DFT results

α-cristobalite SiO2(101) surface with 4.9 NH2 groups per nm², reaction N-H* + HfCl4 → N-HfCl3* + HCl, 1.63 nm² supercell, gas pressure 10 Pa by transition-state theory on HSE06-D3(BJ)//r2SCAN+rVV10 (remark: r2SCAN+rVV10 missed its lab check on sticking probabilities; the slab has a lower form; the surface is metastable, as it has a lower form) => base-10 logarithm of the per-site net rate in s⁻¹ at 150 °C, assuming no competing reactions -1.1, base-10 logarithm of the per-site net rate in s⁻¹ at 250 °C, assuming no competing reactions 1.3, base-10 logarithm of the per-site net rate in s⁻¹ at 350 °C, assuming no competing reactions 2.7, base-10 logarithm of the per-site net rate in s⁻¹ at 450 °C, assuming no competing reactions 2.4